Calculated properties

With r2SCAN molecular dynamics, we obtain for the Al knock-on in AlAs (space group No. 216) (primary knock-on atom with 4 bonds to As, directed along [-1 0.15 0.55], 46° from head-on with a bonded neighbor, aimed 1.1 Å wide of the As atom 4.6 Å ahead, 144-atom system at 0 K) (remark: not checked against measurements) a minimum recoil energy to leave any persistent lattice defect of 28.4 eV and a TDE for Frenkel pair production (PKA or any other atom) of 28.4 eV. With r2SCAN molecular dynamics, we obtain for the Se knock-on in WSe2 (2H phase, W coordination 3, 150 atoms, 0 K, r2SCAN+rVV10 a and c, Miller-Bravais recoil direction [-1 0.04 0.96 0.42], 4° from the nearest bond, impact parameter 0.2 Å relative to the W atom 2.5 Å ahead) (remark: not checked against measurements) a minimum recoil energy to leave any persistent lattice defect of 34.2 eV and a TDE for Frenkel pair production (PKA or any other atom) of 34.2 eV.